Computed values

compound; space group; case; functional; remark; K0 [GPa]
K2AgAuSe2; C2/m; -; GGA-PBEsol; -; 16
cubic S3SnSr; Pm-3m, cubic; P = 12 GPa; GGA-PBEsol; -; 114
Fe3CuSi4; R3; -; PET-OMat-S (machine-learned potential); -; 198
rhombohedral CuPd2Sn3; R-3c, rhombohedral; -; GGA-PBEsol; -; 113
monoclinic AgAu2CaIn3Y2; Cm, monoclinic; -; PET-MAD-S 1.6 (machine-learned potential); -; 68
cubic Co4NaO8Y; F-43m, cubic; -; PET-OMat-S (machine-learned potential); -; 159
monoclinic H6Li3Rh; C2/m, monoclinic; -; PET-OMat-S (machine-learned potential); -; 46
cubic CuInPdZr; F-43m, cubic; -; GGA-PBEsol; -; 145
BaTiSe3; P3m1; -; GGA-PBEsol; -; 56
LiSr2AgO4; P4/mmm; -; GGA-PBEsol; -; 95
orthorhombic NiSi3TiW; Amm2, orthorhombic; -; MACE-MPA-0 (machine-learned potential); doubtful: it relaxed to a cell whose proportions differ from the given one's by over 8%; 145
tetragonal Pt2ScZn2; P4/mmm, tetragonal; -; GGA-PBEsol; -; 137
orthorhombic Al5Pd3; Pmmm, orthorhombic; -; EAM (force field); doubtful: it relaxed to a cell whose proportions differ from the given one's by over 8%; 112
KBaAs; F-43m; on the lattice of KBaSb; HSE; -; 11
tetragonal AgLuSe2; P-421m, tetragonal; -; PET-OMat-S+D3(BJ) (machine-learned potential); -; 60
WNi8; I4/mmm; -; GGA-PBEsol; -; 249